## gas-phase reaction Ir(iPr-amd)(chd) + NH3 → Ir(NH2)(chd) + HiPr-amd, chd: 1,3-cyclohexadiene, iPr-amd: N,N'-diisopropylacetamidinato
transition-state theory on ωB97M-V results
remark: not checked against measurements; the saddle lies below the separated products; the barrier from the reactants' complex may be much higher
log10 of the pseudo-first-order rate constant in s⁻¹ at 100 Pa of co-reactant and 200 °C: -2.0
log10 of the pseudo-first-order rate constant in s⁻¹ at 100 Pa of co-reactant and 300 °C: -1.4
log10 of the pseudo-first-order rate constant in s⁻¹ at 100 Pa of co-reactant and 400 °C: -0.9

## gas-phase reaction [ZnH(vinyl)]2 → 2 ZnH(vinyl)
r2SCAN-D4//PBE0-D3(BJ) results
remark: not checked against measurements
heat of dissociation at 298 K: 46.0 kJ mol⁻¹

## reaction HiPr-amd* → iPr-amd* + H* on Cu(111), HiPr-amd: N,N'-diisopropylacetamidine, iPr-amd: N,N'-diisopropylacetamidinate
harmonic transition-state theory on rev-vdW-DF2 results
remark: this method missed its lab check on barriers
log10 of the forward rate constant in s⁻¹ at 200 °C: 4.5
log10 of the forward rate constant in s⁻¹ at 300 °C: 5.9
log10 of the forward rate constant in s⁻¹ at 400 °C: 7.0
log10 of the reverse reaction rate per site in s⁻¹ at unit coverages and 300 °C: 7.0
log10 of the fraction of gas-phase collisions with the surface that lead to reaction at 300 °C: -3.5

## a-SiO₂ slab with 4.1 surface OH per nm², reaction O-H* + HfCp2Me2 → O-Hf(C5H5)2Me* + CH4 (HfCp2Me2 = bis(cyclopentadienyl)dimethylhafnium) at a full inhibitor layer of trimethoxy(propyl)silane (bound by Si(nPr)(OMe)3 + H* → SiC5H13O2* + CH4O; 2.8 per nm²), less one molecule per cell,, 1.45 nm² cell, gas at 10 Pa
transition-state theory on r2SCAN+rVV10 results
remark: not checked against measurements; one patch of a glass that a learned potential made; the slab has a lower form; with estimated vibrations
Arrhenius Ea of the reaction from the adsorbed state at 250 °C: 0.80 eV
log10(ν / s⁻¹) of the reaction out of the adsorbed state at 250 °C: 10.9
common logarithm of the forward reaction rate coefficient (per second, from the adsorbed state) at 250 °C: 3.1
lg(k_rev/s⁻¹), T = 250 °C: -12.6
Arrhenius activation energy for product desorption into the gas phase at 250 °C: 0.23 eV
log10(A_des / s⁻¹) for the gaseous product at 250 °C: 12.6

## L12 Al3Sc in Pm-3m, Ru on Sc's site
DFT (r2SCAN) results
remark: not checked against measurements
lowest eigenvalue of the elastic dipole tensor (positive for lattice expansion): -5.3 eV
intermediate eigenvalue of the elastic dipole tensor (positive for lattice expansion): -5.3 eV
largest principal value of the elastic dipole tensor (positive for lattice expansion): -1.9 eV

## fourth transition state in the aqueous cleavage of the Si-N bond of SiF3-NHSiH3 (a cluster model of silicon nitride) by HF, 3 further explicit waters, etchant at 1 mol/L, associative path; at this point: Si-N breaks and H transfer
B3LYP-D4/C-PCM results
Si–N(leaving group) distance: 3.324 Å
imag. freq. (abs. value): 52 cm-1

## reaction MoH2Cp2(g) + 5/6 (CH3)3CNH2(g) → Mo(s) + 7/3 cyclo[CH2CH2CH2CHCH](g) + 5/6 CH3CN(g)
optB88-vdW//rev-vdW-DF2 results
remark: this method missed its lab check, putting depositions too far uphill
ΔE_elec of reaction: 0.00 eV
ΔG_rxn (200 °C, each gas at 1 bar): -1.05 eV
ΔG_rxn (300 °C, each gas at 1 bar): -1.28 eV
ΔG_rxn (400 °C, each gas at 1 bar): -1.50 eV

## H on S's site in free-standing monolayer 1T-HfS2
hybrid DFT (HSE06) results
lowest-energy charge state for a mid-gap Fermi level: 1 e
maximum stable charge state: 1 e
most negative thermodynamically stable charge: 0.00 e

## zinc-blende GeSi in F-43m, Zr on Ge's site, ordered model, neutral, Zr relaxed off the site, 1e20 defects/cm³, 300 K, relaxation-time approximation
HSE06 (partly with r2SCAN force constants) + T-matrix and Boltzmann transport results
remark: the same calculation in r2SCAN missed its lab check; from a small supercell, whose images affect the defect strongly; the real, disordered material conducts heat much less well
frequency below which phonons contribute 50% of κL: 1.3 THz
cutoff phonon mean free path for 50% accumulation of κ_lat: 880 nm

## clean Ru(0001) surface, C atom (bonded to 3 H and C; C-C 1.51 Å) of intact adsorbed Si(OEt)4, coverage 0.99 per nm²
RPBE ΔSCF on r2SCAN+rVV10 geometries results
remark: its lab check passed, but had no case like this; a charge-transfer final state, so the main line may lie higher
BE(C 1s) relative to the Fermi edge with single-line experimental calibration: 286.56 eV

## CH3NC(CH3)NCH2 adsorbed on Al/Rh-terminated RhAl(110)
r2SCAN+rVV10//rev-vdW-DF2 results
remark: the same calculation in rev-vdW-DF2 missed its lab check
Ead (negative = bound): -2.86 eV
formation energy relative to CH₄(g), NH₃(g) and H₂(g): 4.06 eV

## Sn + La system (two neutral atoms in free space), lowest electronic state found, relative to the separate atoms
scalar-relativistic MP2 results
remark: not checked against measurements
pair interaction energy at an interatomic distance of 0.45 Å: 5043.6 eV
pair interaction energy at an interatomic distance of 0.5 Å: 3703.0 eV
pair interaction energy at an interatomic distance of 0.6 Å: 2038.3 eV
pair interaction energy at an interatomic distance of 0.7 Å: 1212.2 eV
pair interaction energy at an interatomic distance of 0.8 Å: 765.0 eV
pair interaction energy at an interatomic distance of 0.9 Å: 485.7 eV

## substitutional germanium (Ge_In) near the interface in an amorphous HfO₂-on-In₂O₃ stack, both layers amorphous, 3.1 Å into the amorphous In2O3 from interface 1
TASK results
remark: one site in one model; shallow levels aren't counted; includes a wider rearrangement of the stack
thermodynamically stable charge state with EF at the valence band maximum of amorphous In₂O₃: 3 e
stable charge q with the Fermi energy at the amorphous In₂O₃ conduction-band edge: 1 e

## Ga dangling bond with two As and one O back-bond near the Al₂O₃/Ga-terminated GaAs(001) interface, 0.8 Å into the GaAs from interface 1, the upper cation-terminated (001) face of GaAs against Al2O3, total charge +1, reaction: Ga-H + H on an anion → bare Ga + H2
r2SCAN + harmonic transition-state theory results
remark: one path at one site in one model; only H's modes are counted, with one too many at the saddle; no tunnelling; not checked against measurements
forward kinetic isotope effect, kH/kD, at 125 °C: 1.7
forward kinetic isotope effect, kH/kD, at 400 °C: 1.2

## Pca2_1 ZrO₂ (001) slab in vacuum (6 cation layers), polar axis c, with 1 × (F⁻ added on the positive face and H⁺ added on the negative face) per 27 Å² cell
PBEsol on r2SCAN+rVV10 geometries results
remark: not checked against measurements; sensitive to the arrangement of H
E_vac at the face with positive polarisation charge referenced to E_vac at the face with negative polarisation charge: -0.19 eV

## hydroxylated monoclinic HfO₂ (1̄11) facet with 2.3 terminal OH and 2.3 μ-OH groups per nm², Hf atom (in C6H16HfN2; bonded to 2 N, and to 3 O of the surface) of the adsorbed product of the step O-H* + O-Hf(NEtMe)3* → (O)2Hf(NEtMe)2* + HNEtMe (earlier: Hf(NEtMe)4 binds at O-H and loses NEtMe as HNEtMe), coverage 0.76 per nm²
r2SCAN ΔSCF on r2SCAN+rVV10 geometries results
remark: its lab check passed, but had no case like this; the product may have lower forms; less sure for a transition metal in a compound
ΔEB(Hf 4f7/2) relative to the substrate line: -0.76 eV
Hf 4f7/2 core-level shift excluding final-state screening, relative to the same line of the substrate: -0.83 eV
final-state relaxation term in BE(Hf 4f7/2) − BE(substrate Hf 4f7/2): 0.07 eV